First-principles data

formula; symmetry; method; remark; mixing energy relative to C and Si in the P63/mmc structure [meV atom⁻¹]
trigonal Si3C5; P3m1, trigonal; PBEsol; doubtful: it includes the strain energy of another functional's geometry; 218.9